DFT results

We ran r²SCAN on tetragonal Ni<sub>5</sub>SbTe<sub>2</sub> (space group No. 139) and found that its phonon-limited resistivity at 300 K along the best direction in r2SCAN is 20.19 μΩ cm.
We ran r²SCAN on orthorhombic lanthanum silver zinc silicide La<sub>3</sub>Ag<sub>2</sub>Zn<sub>2</sub>Si<sub>4</sub> (space group No. 71) and found that its phonon-limited resistivity at 300 K along the best direction in r2SCAN is 45.41 μΩ cm.
When rock-salt lanthanum monoselenide is calculated with r²SCAN, the phonon-limited resistivity at 300 K along the best direction in r2SCAN is 22.10 μΩ cm, the ratio of the highest to the lowest resistivity by direction in r2SCAN is 1.00, the phonon-limited resistivity at 77 K by Ziman's formula in r2SCAN is 4.44 μΩ cm, the rise of the phonon-limited resistivity with temperature at 300 K in r2SCAN is 0.346 % per K, the Drude lifetime of the electrons at 300 K in r2SCAN is 7.4 fs and the plasma energy in r2SCAN is 5.46 eV.
When cubic erbium osmium germanide Er<sub>4</sub>Os<sub>7</sub>Ge<sub>6</sub> (space group No. 229) is calculated with r²SCAN, the phonon-limited resistivity at 300 K along the best direction in r2SCAN is 109.67 μΩ cm.